Simulation summary

formula	symmetry	method	result	experimental value
chalcopyrite AgGaTe2	-	r2SCAN+rVV10	calculated least direct gap 0.78 eV	band gap 1.32 eV (chalcopyrite, 298 K, direct)
Ba2MgP2	No. 36	r2SCAN+rVV10	bulk modulus 42 GPa	-
Ni2Mn3O8	No. 12	r2SCAN+U	shear modulus 81 GPa; Young's modulus 207 GPa	-
HgP	No. 166	the RPA on formation and cohesion (on r2SCAN's orbitals)	formation energy by the RPA -0.01 eV per atom; cohesive energy by the RPA 1.89 eV per atom	-